Calculated properties

compound, system, theory, remark, isotropic ¹⁷⁷Hf hyperfine coupling a [MHz], axial ¹⁷⁷Hf hyperfine coupling b (A∥ = a + 2b) [MHz]
baddeleyite-type HfO2, "La(Hf)-W(Hf) associate, charge -1, spin 1, about C1 symmetry, nucleus: Hf with 7 O at 2.04 to 2.24 Å, 3.38 Å from the atom with the most spin", PBEsol on HSE06 geometries, hardly checked against measurements for such a metal; the isotropic part lacks core polarization, 10.2, 0.30